{"formula": "amorphous-phase Ga2O3", "case": "Ga atom (bonded to 4 O; to 5 O without the defect; 2.49 Å from the defect) at an O vacancy (charge +2; the missing O was bonded to 4 Ga; nearest metals Ga at 2.0 Å, Ga at 2.1 Å, Ga at 2.5 Å, Ga at 2.7 Å and Ga at 3.1 Å)", "xc": "LAK on r2SCAN geometries", "remark": "such values missed their lab check; a learned potential made the glass", "nuclear quadrupole coupling constant C_Q of ⁷¹Ga [MHz]": 13.9}
{"formula": "hydroxylated α-cristobalite SiO2(101) (single silanols, 4.9 OH/nm²)", "case": "band of the skeletal bend at C bonded to O and Ru (mixed with the skeletal bend at Ru bonded to seven C and O; skeletal bend at CH bonded to two C and Ru; the highest in wavenumber of 3 such; 2 modes per cell) at the reacting site after the step O-H* + RuCpEt(CO)2 → O-Ru(C5H5)(CO)2* + C2H6, 1.6 nm² cell", "xc": "r2SCAN+rVV10", "remark": "such values missed their lab check in r2SCAN+rVV10; the product may have lower forms", "intensity-weighted band centre (harmonic) [cm-1]": 581, "harmonic wavenumber ν̃ of the deuterated analogue (D instead of H) [cm-1]": 561}
{"formula": "2H-WSe2", "sg": "P63/mmc", "case": "O on Se's site next to P on Se's site, 2H polytype, at the measured lattice, charge 0, C1 symmetry, local vibrational mode: the highest of 7", "xc": "PBEsol", "harmonic frequency [cm-1]": 513}
{"formula": "bare β-Si3N4(0001)", "case": "Si atom (bonded to 3 C and N; Si-C 1.85 to 1.89 Å, Si-N 1.89 Å) of intact adsorbed SiMe3(NHSiMe3), coverage 0.67 per nm²", "xc": "HSE06 ΔSCF on r2SCAN+rVV10 geometries", "remark": "its lab check passed, but had no case like this; the surface is metastable, as it has a lower form; at best metastable, as a reacted form is lower", "Si 2p3/2 BE (vs. E_vac of the adsorbate-free surface, one-point calibration to experiment) [eV]": 107.31, "Si 2p3/2 BE shift from the substrate signal [eV]": 0.50}
{"formula": "SiBr2* on tetragonal MoSi2(110) (Mo/Si termination)", "xc": "RPBE//rev-vdW-DF2", "remark": "the same calculation in rev-vdW-DF2 missed its lab check on binding energies; some starts fell apart, so it may be short-lived", "Gibbs free energy change on adsorption (harmonic) at 200 °C and 10 Pa [eV]": -0.62, "Gibbs free energy change on adsorption (harmonic) at 300 °C and 10 Pa [eV]": -0.36, "Gibbs free energy change on adsorption (harmonic) at 400 °C and 10 Pa [eV]": -0.10}
{"formula": "solid Nb(C5H15N2Si)(NtBu)(NMe2)2 (C5H15N2Si has SMILES CN(C)[N-][Si](C)(C)C)", "case": "molecular crystal, space group P21/c, 8 formula units per primitive cell, hypothetical packing copied from the Ta analogue", "xc": "rev-vdW-DF2", "ρ [g/cc]": 1.243, "unique-axis length [Å]": 33.380}
{"formula": "4H-SiC", "sg": "P63mc", "case": "B on C's site next to Cl on C's site, 4H polytype, charge -1, spin 1/2, on the hexagonal site of C and the quasi-cubic site of C, about C1 symmetry, nucleus: B with 4 Si at 1.86 to 1.93 Å, part of the defect, 5.34 Å from the atom with the most spin", "xc": "HSE06", "remark": "in a test radical the isotropic part was over 25% off the all-electron value", "A(¹¹B) principal value (smallest in magnitude) [MHz]": -0.14, "boron-11 HFC principal value (second largest in magnitude) [MHz]": -0.22, "largest-magnitude principal value of A(¹¹B) [MHz]": 0.46, "core-polarization contribution to the ¹¹B isotropic hyperfine coupling constant [MHz]": -0.17}
{"formula": "amorphous H12Si108 (a-Si:H, 10 at.% H)", "case": "reaction Si-Si + CH3OH → Si-OCH3 + H-Si of one molecule with one Si-Si bond, at one 2.29 Å bond picked as typical, with the attacked Si bonded to 2 H and 2 Si, and the leaving Si to 4 Si at angles of 101°, 103° and 132° to the bond", "xc": "PBE0-D3(BJ) on r2SCAN+rVV10 geometries", "remark": "a learned potential made the glass; the highest of 2 saddles; the attacked bond doesn't fully break; a higher saddle may lie on the way", "calculated zone-center band gap of the transition-state supercell [eV]": 2.01}
{"formula": "reaction Ni(acac)2* → Ni(CH3C(O)CHC(CH2)O)(acac)* + H* on Ni/Si-terminated NiSi(111) precovered with 2.6 N(CH3)2 per nm²", "case": "1.54 nm² cell, acac: acetylacetonate", "xc": "harmonic transition-state theory on optB88-vdW//rev-vdW-DF2", "remark": "the same calculation in rev-vdW-DF2 missed its lab check on clean surfaces' barriers; a lower path, on which other bonds change too, may exist; only an estimate, as no saddle converged; may be too fast, as any rise to the separated fragments isn't counted", "common logarithm of the reaction probability per surface collision from the gas phase at 300 °C, layer blocking not included": -9.5}
{"formula": "a shorted capacitor of tetragonal (P4mm) KNbO3 (001) between Co-ended CoAl(001) electrodes", "case": "16 cation planes thick, ending in NbO2 below and KO above, CsCl-type CoAl strained to fit the film, abrupt single-domain model, polarized toward the top interface, reached by spontaneous reversal from the opposite polarity", "xc": "spin-polarized r2SCAN+rVV10 on geometries relaxed without spin", "remark": "the same calculation in HSE06 missed its lab check; sensitive to the k-mesh; carriers spilled into the film in r2SCAN+rVV10, so barriers and fields reflect a pinned band edge, not the interface", "Schottky barrier for electrons ΦBn (P away from the contact) [eV]": 0.42, "electron injection barrier at the electrode to which the polarization points [eV]": -0.24, "Schottky barrier for holes ΦBp (P away from the contact) [eV]": 1.56, "p-type Schottky barrier with polarisation pointing towards the interface [eV]": 2.22}
{"formula": "α-Ga2O3 (R-3c) with Hf on 3.12% of the Ga sites (1.3×10²¹ cm⁻³)", "case": "periodic array of neutral dopants, at the undoped r2SCAN lattice, no spin-orbit coupling", "xc": "HSE06 on r2SCAN geometries", "remark": "not checked against measurements", "electron–dopant scattering potential (rms matrix element × cell volume) for states 0.70 Å⁻¹ apart and 1.31 eV from the band edge [eV Å³]": 34}
{"formula": "polar orthorhombic (Pca21) Hf0.5Zr0.5O2 with Eu on 12.5% of the cation sites and compensating vacancies on 3.12% of the O sites", "case": "stress-free, one quasi-random Hf14Zr14Eu4O62 cell, lowest unconstrained path found for polarization reversal in 32 formula units", "xc": "HSE06 on r2SCAN+rVV10 geometries", "remark": "4f levels left out", "calculated band-gap energy (at the transition state) [eV]": 5.3}